{"compound": "Pd6Zn2B", "system": "(111) film, about 9 Å thick (on the ordered crystal's own axes)", "method": "HSE12s", "remark": "doubtful", "DOS near E_F (about ±0.2 eV) [states/eV per atom]": 0.184}
{"compound": "ScPdIn2", "space_group": "Cmcm", "system": "(001) surface plane, 3.6 Å film", "method": "r2SCAN", "DOS near E_F (about ±0.2 eV) [states/eV per atom]": 1.320}
{"compound": "YAlSi", "space_group": "I41md", "system": "(110) surface plane, 7.2 Å film", "method": "r2SCAN+SOC", "DOS near E_F (about ±0.2 eV) [states/eV per atom]": 0.427}
{"compound": "MoSn4S10", "space_group": "C2/m", "system": "sheet, 2 layers", "method": "r2SCAN", "DOS near E_F (about ±0.2 eV) [states/eV per atom]": 0.146, "degree of spin polarisation around E_F [%]": 98.28, "maximum spin magnetic moment on a single atom [μB]": 1.394}
{"compound": "ScHfAu4", "space_group": "P4/mmm", "system": "(110) surface, 7.5 Å film", "method": "r2SCAN", "DOS near E_F (about ±0.2 eV) [states/eV per atom]": 0.567}
{"compound": "La5Ir2Zn5", "space_group": "C2/m", "system": "(100) surface plane, 11.5 Å film", "method": "HSE06", "DOS near E_F (about ±0.2 eV) [states/eV per atom]": 0.701}
{"compound": "TiCo2Al", "system": "(100)-cut slab, about 9 Å thick (on the ordered crystal's own axes), with Ga for the outermost Al", "method": "PBEsol", "remark": "doubtful: the cells may be in different spin or electronic states, so their differences needn't come from the stated change", "DOS near E_F (about ±0.2 eV) [states/eV per atom]": 0.845}
{"compound": "ScGe2", "space_group": "Cmcm", "system": "(100) surface plane, 5.8 Å film", "method": "BEEF-vdW", "DOS near E_F (about ±0.2 eV) [states/eV per atom]": 0.802}